formula  symmetry  method  mean atomic volume [A^3/atom]
YAl2  I4/mmm  r²SCAN  20.9